Formula; Space group; Case; Functional; Remark; Energy of substitution [eV]
trigonal Sn2Ge3C; P3m1, trigonal; substitutional N on the C site, sublattice concentration 1/4; r2SCAN; -; -0.69
tetragonal Mn3CuAl4; P4/mmm, tetragonal; substitutional Cd on the Mn site (site 2 of 2), sublattice concentration 1/12; r2SCAN; doubtful; 1.62
rhombohedral YB; R-3m, rhombohedral; substitutional Ga on the B site, sublattice concentration 1/14; PBEsol; -; 0.92
orthorhombic VMo2TaS8; Pmm2, orthorhombic; substitutional Bi on the Mo site (site 2 of 2), sublattice concentration 1/4; HSE06+D3(BJ); -; 5.58